Task: estimate the r2SCAN on HSE06 geometries result for a substitutional fluorine impurity at the oxygen site next to a vacancy on the oxygen sublattice (F_O–V_O) in polar orthorhombic hafnium oxide (Pca2₁, #29) (charge 0, spin 1/2, on the O site with 3 Hf at a mean 2.10 Å and the O site with 4 Hf at a mean 2.18 Å, about C1 symmetry, nucleus: Hf with 7 O at 2.04 to 2.27 Å, 3.49 Å from the atom with the most spin) (remark: hardly checked against measurements for such a metal; the electron may be partly the host's own; the orbital term is left out, and may be large; the isotropic part lacks core polarization).
Answer: ¹⁷⁷Hf Fermi contact hyperfine interaction 8.82 MHz and ¹⁷⁷Hf dipolar HFC A_dip (A∥ = A_iso + 2A_dip) 0.39 MHz